Computed values

According to r2SCAN meta-GGA, Er on Si's site in 4H-SiC (space group P63mc) (on the 2a site with 4 C neighbours at a mean 1.88 Å) (remark: the spin is unsure) has a number of unpaired electrons outside 4f shells in charge state +1 of 2, a number of unpaired electrons outside 4f shells in charge state 0 of 1 and a number of unpaired electrons outside 4f shells in charge state -1 of 0.0.